Computed values

According to GGA-PBEsol, GaAlAsP (Pmm2, #25) (1/1 SL) has a mean electron effective mass of 0.31 m_e.
According to optB88-vdW, KLaHfTiO₆ (Pm, #6) (1/1 SL) has a mean electron effective mass of 1.13 m_e.